Simulation summary

- Ni6Zn2CN (space group P4/mmm): r²SCAN per-atom electron population of the occupied Ni(3d) states 8.8, occupied Ni 3d band center relative to the Fermi level -2.00 eV, per-atom electron population of the occupied Zn(3d) states 10, occupied Zn 3d band center relative to the Fermi level -7.30 eV, per-atom electron population of the occupied C(2p) states 3.6, occupied C 2p band center relative to the Fermi level -5.86 eV
- Ti₈C₃N₃S₂ (space group P3̄m1, #164): r²SCAN per-atom electron population of the occupied Ti(3d) states 2.7, occupied Ti 3d band center relative to the Fermi level -3.52 eV, per-atom electron population of the occupied C(2p) states 3.3, occupied C 2p band center relative to the Fermi level -3.67 eV, per-atom electron population of the occupied N(2p) states 4.2, occupied N 2p band center relative to the Fermi level -5.46 eV
- Sr₂AmOsO₆ (strontium americium osmium oxide) (space group P2₁/c, #14): r²SCAN per-atom electron population of the occupied O(2p) states 5.0, occupied O 2p band center relative to the Fermi level -4.27 eV
- PbRuF₇ (lead ruthenium fluoride) (space group P1̄, #2): r2SCAN+rVV10 per-atom electron population of the occupied F(2p) states 5.5, band center ε_2p − E_VBM of occupied F states -3.00 eV
- TiCrAl intermetallic (space group Amm2, #38): r²SCAN per-atom electron population of the occupied Ti(3d) states 2.8, occupied Ti 3d band center relative to the Fermi level -1.28 eV, per-atom electron population of the occupied Cr(3d) states 5.1, occupied Cr 3d band center relative to the Fermi level -1.98 eV, per-atom electron population of the occupied Al(3p) states 2.5, occupied Al 3p band center relative to the Fermi level -3.09 eV
- C₁₃H₂₁NaO₄ (space group P1, #1): r2SCAN+rVV10 per-atom electron population of the occupied H(1s) states 0.7, band center ε_1s − E_VBM of occupied H states -5.10 eV, per-atom electron population of the occupied C(2p) states 2.9, band center ε_2p − E_VBM of occupied C states -4.27 eV, per-atom electron population of the occupied O(2p) states 4.9, band center ε_2p − E_VBM of occupied O states -3.40 eV
- La₃ScSe₄ (lanthanum scandium selenide) (space group Cmmm, #65): r2SCAN+rVV10 per-atom electron population of the occupied La(5d) states 2.2, per-atom electron population of the occupied La(4f) states 0.2, occupied La 4f band center relative to the Fermi level -2.31 eV, per-atom electron population of the occupied Sc(3d) states 1.8, occupied Sc 3d band center relative to the Fermi level -2.88 eV, per-atom electron population of the occupied Se(4p) states 4.5
- Ni₅Te₂O₁₂ (space group C2, #5): r2SCAN+U per-atom electron population of the occupied O(2p) states 5.0, band center ε_2p − E_VBM of occupied O states -3.46 eV